First-principles data

non-crystalline SiO<sub>2</sub> with 4.1 surface OH groups per square nanometer, reaction [C5H9O2]* + Hf(NMe2)4 → NMe2* + [C5H9O2]Hf(NMe2)3 (Hf(NMe2)4 = tetrakis(dimethylamido)hafnium) at a full inhibitor layer of pivalic acid (bound by tBuCOOH + OH* → C5H9O2* + H2O; 2.8 per nm²), lateral cell area 1.45 nm², under 10 Pa of gas
functional: transition-state theory on r2SCAN+rVV10
remark: not checked against measurements; an unconfirmed saddle; one patch of a glass that a learned potential made; the slab has a lower form; with estimated vibrations
log10 of the net rate per site in s⁻¹ at 150 °C, ignoring competing reactions: -19.4
log10 of the net rate per site in s⁻¹ at 250 °C, ignoring competing reactions: -17.1
log10 of the net rate per site in s⁻¹ at 350 °C, ignoring competing reactions: -15.5

amorphous Si<sub>3</sub>N<sub>4</sub> film surface with NH<sub>2</sub> and NH site densities of 4.3 and 4.3 nm⁻², respectively, reaction MoOF4 → MoOF3* + F* (opening one of the surface's Si-N bonds), lateral cell area 1.16 nm², under 10 Pa of gas
functional: transition-state theory on rev-vdW-DF2//r2SCAN+rVV10
remark: this method missed its lab check on sticking probabilities; an electron probably moves on adsorption; its edge-sharing tetrahedra may be unusually reactive; one patch of a glass that a learned potential made; the product can fall back, so it assumes a further step that takes 1 s; the slab has a lower form
log10 of the net rate per site in s⁻¹ at 150 °C, ignoring competing reactions: 1.7
log10 of the net rate per site in s⁻¹ at 250 °C, ignoring competing reactions: 0.3
log10 of the net rate per site in s⁻¹ at 350 °C, ignoring competing reactions: -1.8
log10 of the net rate per site in s⁻¹ at 450 °C, ignoring competing reactions: -3.3

bare W(110), reaction MoCp2H2 → MoH(C5H5)2* + H* (MoCp2H2 = bis(cyclopentadienyl)dihydridomolybdenum) at a full inhibitor layer of aniline (bound by aniline → C6H6N* + ½ H2; 2.0 per nm²), 1.48 nm² cell, gas at 10 Pa
functional: transition-state theory on rev-vdW-DF2//r2SCAN+rVV10
remark: not checked against measurements; a spectator ligand has slipped on or left its metal; assumes that the H is carried off; from a constrained structure, not a true saddle; with estimated vibrations
log10 of the net rate per site in s⁻¹ at 150 °C, ignoring competing reactions: -3.2
log10 of the net rate per site in s⁻¹ at 250 °C, ignoring competing reactions: -2.0
log10 of the net rate per site in s⁻¹ at 350 °C, ignoring competing reactions: -1.8

amorphous Al2O3 with 7.2 OH per nm², reaction benzaldehyde → benzaldehyde* (bound by its C and its O), 1.11 nm² cell, gas at 10 Pa
functional: transition-state theory on r2SCAN+rVV10
remark: this method missed its lab check on sticking probabilities; one patch of a glass that a learned potential made; the product can fall back, so it assumes a further step that takes 1 s; the product is barely a minimum; the slab has a lower form; with estimated vibrations
log10 of the net rate per site in s⁻¹ at 150 °C, ignoring competing reactions: -13.4
log10 of the net rate per site in s⁻¹ at 250 °C, ignoring competing reactions: -13.7
log10 of the net rate per site in s⁻¹ at 350 °C, ignoring competing reactions: -14.0
log10 of the net rate per site in s⁻¹ at 450 °C, ignoring competing reactions: -14.2